{"formula": "Na2Pb2S3", "sg": "C2/m", "xc": "mTASK", "remark": "doubtful", "hole mass (harmonic mean over directions) [m_e]": 0.534}
{"formula": "Tl4H4TeSe3", "sg": "P1", "xc": "N12", "hole mass (harmonic mean over directions) [m_e]": 2.025}